r2SCAN+rVV10 run on orthorhombic IrNi5 in Amm2, no. 38 finished: DOS within ~0.4 eV of E_F = 1.292 states/eV per atom, spin polarisation near the Fermi level = -63.74 %, largest on-site spin moment = 0.889 μB
r2SCAN run on Y3InN in Pm-3m finished: DOS within ~0.4 eV of E_F = 0.395 states/eV per atom